Simulation summary

According to Hartree-Fock, c-Zr$_3$N$_4$ (-1% biaxial strain in the (001) plane) has an energy relative to the unstrained structure of 1.993 meV/atom and a mean in-plane normal stress in the tension-positive convention of -3.131 GPa.